First-principles data

Crystal & Space group & System & Theory & Remark & Result & measured \\
\hline
HfSeHBr & - & sheet & HSE06 & - & calculated width of the largest electronic gap close to E$_{F}$ 2.926 eV; calculated HOMO-LUMO gap 2.926 eV & - \\
Y$_{2}$Co$_{12}$P$_{7}$ & #174 & scandium on the yttrium site (15-fold site), 1 in 4 & r2SCAN & doubtful: the cells may differ in a second way, such as a distortion that only some of them made, so their differences needn't come from the stated change & lattice parameter a 8.907 Å; cell length c 3.575 Å; volume change per atom -1.506 % & - \\
NiSe & #166 & - & optB88-vdW & - & N(E) within ~0.4 eV of E$_{F}$ 0.768 states/eV per atom & - \\
hcp Ni & P63/mmc & (11-20) surface, 7.3 Å film & LDA & - & work function Φ 4.9 eV & Ni (Fm-3m): work function = 5 eV (approximate, surface before oxidation) \\
Y$_{2}$Zn$_{3}$Ge & #69 & neutral yttrium monovacancy (next to 4 Ge and 8 Zn), 36-atom cell & optPBE-vdW & - & N(E) within ~0.4 eV of E$_{F}$ 0.525 states/eV per atom & - \\
Y$_{2}$FeGa$_{6}$ & #225 & - & r2SCAN & - & average volume per atom 18 Å³ per atom & - \\
Cu$_{2}$ZnGeSe$_{4}$ & #42 & - & r2SCAN & - & lattice parameter a 7.891 Å; unit cell dimension b 7.899 Å; cell length c 11.19 Å; mass density 5.535 g/cm3; avg. NN distance r$_{NN}$ 2.406 Å; average distance from Cu to its 4 nearest neighbors 2.393 Å & Cu2ZnGeSe4 (tetragonal stannite, I-42m): density = 5.5 g/cm³ (observed) \\
HgZn$_{2}$S$_{3}$ & #160 & copper on the zinc site (site 1 of 2), 1 in 8 & TASK & doubtful: the moment doesn't fit the electron count, so bands are partly filled on this k-mesh & calculated width of the largest electronic gap close to E$_{F}$ 1.632 eV; calculated HOMO-LUMO gap 0.000 eV & - \\
TiSiGe & P2/c & - & LDA & - & N(E) within ~0.4 eV of E$_{F}$ 0.386 states/eV per atom & - \\
Ba$_{2}$YB$_{2}$O$_{6}$Cl & #11 & lanthanum on the yttrium site, 1 in 4 & mBEEF & doubtful: it includes the strain energy of another functional's geometry & ΔE$_{sub}$ 0.4 eV & - \\
Ba$_{2}$TiSe$_{4}$ & #139 & (100) facet, 9.8 Å film & r2SCAN & - & E$_{vac}$ − E$_{CBM}$ 4.0 eV & - \\
SrRu$_{2}$GeAs & #107 & - & PBEsol & - & N(E) within ~0.2 eV of E$_{F}$ 0.508 states/eV per atom; shear modulus (VRH average) 62.61 GPa; E$_{VRH}$ 154.9 GPa; elastic modulus C$_{11}$ 206.1 GPa; elastic modulus C$_{12}$ 79.76 GPa; elastic modulus C$_{13}$ 58.25 GPa & - \\
Sr$_{2}$Bi$_{2}$O$_{7}$ & #74 & barium on the strontium site (site 1 of 2), 1 in 8 & r2SCAN+SOC & - & ΔE$_{sub}$ 0.5 eV & - \\
Hf$_{3}$Co$_{2}$Au$_{3}$ & #189 & - & SOGGA & - & N(E) within ~0.4 eV of E$_{F}$ 0.649 states/eV per atom & - \\
Ca$_{3}$Sn & #176 & - & PBEsol & - & elastic modulus C$_{33}$ 68.83 GPa; elastic modulus C$_{44}$ 25.24 GPa; polycrystalline Poisson's ratio ν (Hill average) 0.213; polycrystalline longitudinal sound velocity 4.018 km s⁻¹; isotropic aggregate V$_{S}$ 2.426 km s⁻¹; Debye temperature Θ$_{D}$ from the average sound velocity 255.7 K & - \\
CaAg$_{6}$Ga$_{4}$ & #187 & - & PBEsol & - & elastic modulus C$_{33}$ 117.8 GPa; elastic modulus C$_{44}$ 18.33 GPa; polycrystalline Poisson's ratio ν (Hill average) 0.410 & - \\
RuWO$_{5}$ & #51 & (100) facet, 9.6 Å film & PBEsol & - & calculated E$_{g}$ 0.0 eV & - \\
FeRhNi$_{2}$ & #139 & neutral rhodium monovacancy, 36-atom cell & r2SCAN & - & N(E) within ~0.4 eV of E$_{F}$ 0.638 states/eV per atom; spin polarization P close to the Fermi level -44.66 %; total magnetization of the cell 47.66 μB; maximum local spin moment 3.258 μB & - \\
Cs4Au2HCl & P2/m & - & TASK & - & calculated width of the largest electronic gap close to E$_{F}$ 3.856 eV; calculated HOMO-LUMO gap 3.856 eV & - \\
Nb$_{4}$W$_{3}$ & #166 & tantalum on the niobium site (next to 5 Nb and 3 W), 1 in 16 & r2SCAN+SOC & - & N(E) within ~0.4 eV of E$_{F}$ 0.844 states/eV per atom & - \\
Nb$_{3}$MoCo$_{8}$ & #156 & - & PBEsol & - & ΔE$_{f}$ -0.2 eV/atom & - \\
VGeSb & #129 & (100) facet, 3.6 Å film & LDA & - & calculated E$_{g}$ 0.0 eV & - \\
HfSHBr & #160 & - & HSE06+D3 & - & average volume per atom 18 Å³ per atom & - \\
Li$_{2}$BaSrBi$_{2}$ & #164 & - & PET-OMat-S (machine-learned potential) & without LO-TO splitting & highest phonon wavenumber at q = 0 (without LO–TO splitting) 316 1/cm & - \\